We ran HSE06-D3(BJ)//r2SCAN+rVV10 on the reaction Zr(CH3COO)4* → Zr vacancy + Zr(CH3COO)4(g) at a top Zr atom (originally bonded to 6 F; already out on the surface, 6.4 Å from its lattice site) on fluorinated (-111) facet of m-ZrO2 carrying 18.0 F per square nanometre (rebuilt surface geometry, in-plane cell area 1.33 nm²) (remark: not checked against measurements; includes a rearrangement of the surface; the surface has many rebuilt forms, and lower ones may exist; the surface is metastable, as it has a lower form) and found that its desorption energy of the etch product is 4.42 eV.

We ran ωB97M-V//r2SCAN+rVV10 on the reaction Ga(PMe3)* + 3 F* → GaF3(PMe3)(g) at the added Ga atom (originally bonded to 6 F) on GaF3(01-12) with one added GaF3 unit (in-plane supercell area: 2.01 nm2) (remark: not checked against measurements; a state may be metastable) and found that its desorption energy of the etch product is 3.07 eV.

We ran rev-vdW-DF2//r2SCAN+rVV10 on the reaction HfI4* → HfI4(g) at the added Hf atom (originally bonded to 6 F) on HfF4(100) with one added HfF4 unit (in-plane supercell area: 1.52 nm2) (remark: not checked against measurements) and found that its desorption energy of the etch product is 0.88 eV.

When the reaction LaI2* + Cl* → La vacancy + LaClI2(g) at a top La atom (originally bonded to 8 Cl) on (10-10) facet of LaCl3 (in-plane supercell area: 1.96 nm2) is calculated with ωB97M-V//r2SCAN+rVV10 (remark: not checked against measurements), the desorption energy of the etch product is 5.62 eV.